We ran r²SCAN+SOC on a P-for-S substitution in Nb4S2Se2Ta in C2/m (substitution level 1/6) and found that its electronic DOS in a window of about ±0.4 eV centered on the Fermi energy is 0.481 states/eV per atom. We ran HSE12s on β-CuPd and found that its electronic DOS in a window of about ±0.4 eV centered on the Fermi energy is 0.230 states/eV per atom.